{"formula": "Ag2MnCr2S6", "sg": "C2/m", "case": "(010) surface, 15.4 Å film", "xc": "DFT-LDA", "remark": "doubtful: it includes the strain energy of another functional's geometry", "surface energy [J/m²]": 0.9}
{"formula": "cubic intermetallic HfRhCoGa", "sg": "#216", "case": "(110) slab, 8.6 Å film", "xc": "r²SCAN", "remark": "doubtful: it includes the strain energy of another functional's geometry", "surface energy [J/m²]": 2.0}
{"formula": "Sc4InGaN2", "sg": "P-6m2", "case": "(11-20) surface, 8.0 Å film", "xc": "r²SCAN", "surface energy [J/m²]": 1.5}
{"formula": "tetragonal intermetallic CaLa4Zn5", "sg": "#123", "case": "(101) slab, 10.8 Å film", "xc": "r²SCAN+rVV10", "surface energy [J/m²]": 1.2}
{"formula": "orthorhombic intermetallic Co2NiAgAl4", "sg": "#65", "case": "(100) slab, 6.0 Å film", "xc": "HSE", "remark": "doubtful: it includes the strain energy of another functional's geometry", "surface energy [J/m²]": 1.8}
{"formula": "SrCuNiF6", "sg": "C2", "case": "(100) surface, 8.1 Å film", "xc": "MACE-MPA-0 (machine-learned potential)", "surface energy [J/m²]": 0.5}
{"formula": "monoclinic intermetallic CeRuSn", "sg": "#12", "case": "(010) slab, 9.5 Å film", "xc": "HSE", "remark": "doubtful: it includes the strain energy of another functional's geometry", "surface energy [J/m²]": 1.2}
{"formula": "tetragonal intermetallic WNi3Zn2", "sg": "#123", "case": "(110) slab, 5.6 Å film", "xc": "GGA-PBEsol", "surface energy [J/m²]": 2.4}
{"formula": "rhombohedral silver copper sulfide Ag4CuS2", "sg": "#166", "case": "(0001) slab, 7.1 Å film", "xc": "DFT-LDA", "remark": "doubtful: it includes the strain energy of another functional's geometry", "surface energy [J/m²]": 0.3}
{"formula": "tetragonal intermetallic MoPt3Cu2", "sg": "#123", "case": "(110) slab, 11.7 Å film", "xc": "r²SCAN+SOC", "remark": "doubtful: it includes the strain energy of another functional's geometry", "surface energy [J/m²]": 2.3}
{"formula": "tetragonal intermetallic AgCu4", "sg": "#123", "case": "(101) slab, 10.6 Å film", "xc": "r²SCAN+SOC", "remark": "doubtful: it includes the strain energy of another functional's geometry", "surface energy [J/m²]": 1.6}
{"formula": "tetragonal intermetallic TaAu4", "sg": "#139", "case": "(110) slab, 6.2 Å film", "xc": "HSE", "remark": "doubtful: it includes the strain energy of another functional's geometry", "surface energy [J/m²]": 1.4}
{"formula": "tetragonal intermetallic Sc2Zr2Ag", "sg": "#139", "case": "(110) slab, 9.0 Å film", "xc": "r²SCAN", "surface energy [J/m²]": 1.3}
{"formula": "orthorhombic intermetallic Ru5Pt2", "sg": "#71", "case": "(010) slab, 5.7 Å film", "xc": "GGA-PBEsol", "surface energy [J/m²]": 3.1}
{"formula": "L21 TaNi2Ga", "case": "(110) slab, 4.2 Å film", "xc": "GGA-PBEsol", "surface energy [J/m²]": 2.1}
{"formula": "tetragonal UPS", "sg": "#129", "case": "(100) slab, 7.4 Å film", "xc": "MACE-MPA-0 (machine-learned potential)", "surface energy [J/m²]": 1.1}